Task: estimate the r2SCAN+rVV10 result for I4KSc [C2/c].
Answer: volume 49.3 Å³/atom